Calculated properties

Crystal & Symmetry & Case & Functional & Remark & Highest phonon wavenumber at q = 0 (without LO–TO splitting) [cm-1] \\
\hline
monoclinic ordered Ge$_{0.5}$Si$_{1.5}$C$_3$ & Cm, no. 8 & at 5 GPa & DFT (r2SCAN) & without LO-TO splitting & 1081 \\
tetragonal AlCu$_2$BS$_4$ & I-4, no. 82 & - & DFT (r2SCAN) & without LO-TO splitting & 604 \\
cubic GaAuYHg & F-43m, no. 216 & - & WC & without LO-TO splitting & 161 \\
InZr$_2$N MAX phase & - & +1.5% biaxial strain in the (0001) plane, other dimensions held & DFT (r2SCAN) & without LO-TO splitting & 481 \\
trigonal ordered Mg$_{0.5}$Hg$_{0.5}$S & P3m1, no. 156 & - & hybrid DFT (HSE06) & without LO-TO splitting & 360 \\
orthorhombic NiV$_5$ & Cmmm, no. 65 & at 4.5 GPa & DFT (r2SCAN) & without LO-TO splitting & 317 \\
tetragonal NbTa$_5$ & P4/mmm, no. 123 & - & DFT (r2SCAN) & without LO-TO splitting & 191 \\
orthorhombic ZnMg$_2$STe$_2$ & Imm2, no. 44 & - & PBEsol+D3 & without LO-TO splitting & 347 \\
tetragonal AlTi$_2$LaC & P4/mmm, no. 123 & - & hybrid DFT (HSE06) & doubtful: the cells may be in different spin or electronic states, so their differences needn't come from the stated change; without LO-TO splitting & 580 \\
Lu3Se2SF3 & R32 & - & PET-MAD-S 1.6+D3(BJ) (machine-learned potential) & without LO-TO splitting & 377 \\
1T-hafnium diselenide & - & -0.8% uniaxial strain along [11-20] & HSE06+D3(BJ) & without LO-TO splitting & 236 \\
tetragonal W$_2$CdBaO$_8$ & I-4m2, no. 119 & - & DFT (PBEsol) & without LO-TO splitting & 980 \\
Sc2C & P-3m1 & +1% biaxial strain in the (0001) plane & DFT-LDA & without LO-TO splitting & 473 \\
tetragonal AgPtEuGe$_2$ & I-4m2, no. 119 & - & SevenNet-0 (machine-learned potential) & not the ground state; without LO-TO splitting & 199 \\
tetragonal Na$_4$OCl$_2$ & I4/mmm, no. 139 & - & N12 & without LO-TO splitting & 440 \\
rhombohedral ordered In$_{0.2}$Al$_{0.8}$N & R-3m, no. 166 & -1.6% biaxial strain in the (0001) plane & DFT (PBEsol) & without LO-TO splitting & 812 \\
rock salt hafnium monocarbide & Fm-3m, no. 225 & +3% biaxial strain in the (111) plane, other dimensions held & DFT (PBEsol) & without LO-TO splitting & 401 \\
monoclinic FeV$_2$NbTi$_2$ & C2/m, no. 12 & -1.5% biaxial strain in the (100) plane & DFT (PBEsol) & without LO-TO splitting & 397 \\
monoclinic ordered Rb$_{0.5}$K$_{0.5}$O & C2/c, no. 15 & - & DFT-LDA & without LO-TO splitting & 865 \\
orthorhombic Fe$_3$Ni & Pmmm, no. 47 & - & EAM (force field) & doubtful: it relaxed to a cell whose proportions differ from the given one's by over 8%; without LO-TO splitting & 284 \\
Y3TaSe7 & Cmcm & - & BEEF-vdW & without LO-TO splitting & 267 \\
monoclinic Hg$_5$ZnSe$_2$Te$_4$ & Cm, no. 8 & at 2 GPa & Stillinger-Weber (force field) & without LO-TO splitting & 297 \\
tetragonal Ga$_2$ZnMgSr & I-4m2, no. 119 & +0.75% biaxial strain in the (110) plane & HISS & without LO-TO splitting & 238 \\
orthorhombic TaV$_2$WC$_4$ & Pmm2, no. 25 & - & PET-OMAD-S (machine-learned potential) & without LO-TO splitting & 700 \\